Task: estimate the LAK with a full core hole on r2SCAN geometries result for an O atom (neighbours In at 2.14 Å (which has 5 O), In at 2.18 Å (5 O), In at 2.22 Å (4 O), In at 2.23 Å (5 O); 2.48 Å from the defect) at an O vacancy (charge 0; the missing O was bonded to 3 In; nearest metals In at 1.5 Å, In at 1.9 Å, In at 2.9 Å, In at 3.5 Å and In at 3.7 Å) in a-In–Ga–Zn–O with cation ratio In:Ga:Zn = 4:1:1 (1 eV broadening, energies calibrated against the measured ZnO peak) (remark: such values missed their lab check; a learned potential made the glass; the structure isn't a minimum in HSE06).
Answer: leading-edge position of the O K-edge XAS at σ_abs = 0.25 Mb 531.35 eV, center of mass of the O K-edge XAS spectrum between 528 and 548 eV 538.27 eV, O K-edge XAS peak position (1st of 2 peaks) 533.2 eV and energy position of oxygen K-edge XANES peak 2 of 2 539.6 eV

Q: What does PBE0-D3(BJ)//ωB97X-D3(BJ) give for the gas-phase dissociative ionization e⁻ + HfEt(NMe2)2 → Hf(NMe2)2 + C2H5⁺ + 2 e⁻ (remark: not checked against measurements)?
A: The thermodynamic threshold energy at 0 K is 10.95 eV.

Q: What does harmonic transition-state theory on rev-vdW-DF2 give for the reaction dmap* → CH3N(CH3)CH2C(CH3)O* + H* on Ni-terminated δ-Ni2Si(100) (axes b < a < c) (dmap: 1-dimethylamino-2-propoxide) (remark: this method missed its lab check on barriers)?
A: The decadic logarithm of the forward rate coefficient in s⁻¹ at 200 °C is 2.9, the decadic logarithm of the forward rate coefficient in s⁻¹ at 300 °C is 4.7, the decadic logarithm of the forward rate coefficient in s⁻¹ at 400 °C is 6.0 and the log10 of the site-normalized backward rate constant in s⁻¹ at unit coverages, 300 °C is 7.4.

Task: estimate the B3LYP-D4/C-PCM with 12 explicit outer waters result for [MoO2F2(H2O)2] in aqueous solution (octahedral, S = 0).
Answer: average bond distance r(Mo–F) 1.903 angstrom, Mo–oxo bond length (avg.) 1.702 angstrom, mean Mo–O(water) bond distance 2.289 angstrom, count of donated hydrogen bonds to outer-sphere water 4 and number of solute–outer water hydrogen bonds with the solute as acceptor 4

Task: estimate the transition-state theory on HSE06-D3(BJ)//r2SCAN+rVV10 result for the reaction [CHO2]* + Mo(CO)6 → [CHO2]Mo(CO)5* + CO at a full inhibitor layer of HCOOH (bound by HCOOH + OH* → CHO2* + H2O; 4.1 per nm²), less one molecule per cell, on a-SiO2 with a surface OH coverage of 4.1 per nm² (lateral cell area 1.45 nm², under 10 Pa of gas) (remark: not checked against measurements; from a constrained structure, not a true saddle; one patch of a glass that a learned potential made; the slab has a lower form; with estimated vibrations).
Answer: log10(r_net / s⁻¹) per site at 150 °C, competing reactions neglected -8.6, log10(r_net / s⁻¹) per site at 250 °C, competing reactions neglected -6.9 and log10(r_net / s⁻¹) per site at 350 °C, competing reactions neglected -5.7

Task: estimate the ωB97M-V//ωB97X-D3(BJ) result for gaseous WH⁻ (anion of: tungsten monohydride).
Answer: 2S+1 (ground state) 5

Q: What does transition-state theory on HSE06-D3(BJ)//r2SCAN+rVV10 give for the reaction PH3(g) → PH2* + H* (dissociative adsorption) at the two atoms of one dimer (bare Si and bare Si) on clean Si(001)-(2×1) surface with one C substituted just below the reaction site (2.36 nm² slab cell) (remark: r2SCAN+rVV10 missed its lab check on barriers; the adsorbed state is at another site)?
A: The log k (base 10, s⁻¹) referenced to the adsorbed state, T = 400 °C is 7.1, the log k (base 10, s⁻¹) referenced to the adsorbed state, T = 600 °C is 8.3, the log k (base 10, s⁻¹) referenced to the adsorbed state, T = 800 °C is 9.0 and the log k (base 10, s⁻¹) referenced to the adsorbed state, T = 1000 °C is 9.5.

Task: estimate the HSE06 + transition-state theory with a kT/h prefactor result for threefold-coordinated Si atom bonded to two Si and one O, close to the interface of HfO2/SiO2 on Si(001) (0.6 Å into the Si from interface 1, the upper (001) face of Si against SiO2, total charge 0, reaction: Si• + NH3 → Si-NH2 + H) (remark: one path at one site in one model; the bonds that change differ from those named; the released atom ends up bonded, not free; may include a change elsewhere in the stack; the products have a lower arrangement; not checked against measurements).
Answer: log10 of the ZPE-corrected reverse rate constant in s⁻¹ at 125 °C 3.3 and log10 of the ZPE-corrected reverse rate constant in s⁻¹ at 400 °C 7.4

Task: estimate the PBE0-D3(BJ)//ωB97X-D3(BJ) result for the gas-phase dissociation TiFCl → TiCl + F (remark: not checked against measurements).
Answer: energy required to break the bond at T = 0 K 6.24 eV

Task: estimate the LAK ΔSCF on r2SCAN geometries result for an In atom (with a share of the trapped electrons; neighbours O at 2.21, 2.28, 2.32 and 2.48 Å; nearest metal Ga at 2.95 Å; 1.77 Å from the defect) at an O vacancy (charge 0; the missing O was bonded to 2 In and 2 Ga; nearest metals Ga at 1.8 Å, In at 1.8 Å, Ga at 2.2 Å, In at 2.8 Å and Ga at 3.5 Å) in amorphous InGaO_x (In/Ga = 1/2) (remark: not checked against measurements; a learned potential made the glass; includes a lasting rearrangement of the glass).
Answer: In 3d XPS binding energy shift vs. the mean over In atoms in the defect-free film -0.71 eV

Q: What does ωB97M-V//ωB97X-D3(BJ) give for gas-phase fragmentation of the GeBrI⁻ anion to Br⁻ and neutral GeI (remark: not checked against measurements)?
A: The D(0 K) is 1.80 eV.

Q: What does r2SCAN give for the 12 In atoms in amorphous InGaO_x (In/Ga = 1/5) (pristine, quenched model 2) (remark: not checked against measurements; a learned potential made the glass)?
A: The mean initial-state ΔE_B(In 1s) for the 3 sites with In–O coordination number 5 (zero at the mean of all In sites) is 0.04 eV and the mean initial-state ΔE_B(In 1s) for the 9 sites with In–O coordination number 6 (zero at the mean of all In sites) is -0.01 eV.

Task: estimate the rev-vdW-DF2 result for Ru(C2H4)Cp(CO)2 adsorbed on Ru(10-15) (remark: some starts fell apart, so it may be short-lived).
Answer: net Bader charge of the adsorbate -1.53 e, ΔΦ upon adsorption (1 adsorbate per 1.69 nm²) -0.49 eV and highest-frequency harmonic mode of the adsorbate 3141 cm⁻¹

Q: What does r2SCAN give for an O atom (bonded to 3 In; to 4 In without the defect; 2.65 Å from the defect) at an O vacancy holding two H (charge +2; as one H on metal and a hydroxyl; the missing O was bonded to 4 In; nearest metals In at 2.1 Å, In at 2.5 Å, In at 2.8 Å, In at 2.9 Å and In at 3.5 Å) in amorphous In2O3 (remark: not checked against measurements; a learned potential made the glass; without the cell's charged background, about 0.2 eV higher per unit of positive charge; with the core hole its sign may differ)?
A: The O 1s binding energy shift in the initial-state approximation, relative to the O mean in the pristine film is 0.23 eV and the initial-state contribution to the O 1s binding energy shift, referenced to the same atom with no defect present is 0.17 eV.

Task: estimate the LC-ωPBE-D3(BJ)/SMD//B3LYP-D4 result for the aqueous cleavage of the Al-O bond of AlF2(H2O)-OAl(OH)2(H2O) (a cluster model of Al2O3) by HF with H3O⁺ (3 further explicit waters, etchant at 1 mol/L, its parts already together, a path on which the metal first binds the new group) (remark: this method missed its lab check; the metal has fewer neighbors than in many solids, so may react far more easily than its film; the metal may hold too few waters; ωB97M-V's barriers on metals are below measured ones; forms with a further bridge, which can be much lower, were left out).
Answer: Gibbs free energy of activation ΔG‡ at 25 °C for the greatest climb from the reactants or any previously reached minimum 39.8 kJ/mol and log10 k (Eyring, per bond, k in s⁻¹, 25 °C, 1 M preassociated etchant) 5.8

Task: estimate the r2SCAN+rVV10 result for wurtzite Al0.67Sc0.33N with 8.33% Y on the cation sublattice ((0001) epitaxial film, biaxial strain of 0%, alloy modelled by one Al28Sc16Y4N48 SQS, spatially uniform P reversal passing through hexagonal BN-like layers) (remark: not checked against measurements).
Answer: ferroelectric switching energy barrier 223.3 meV per formula unit and energy difference between the reversed and initial states at fixed dopant positions 4.4 meV per formula unit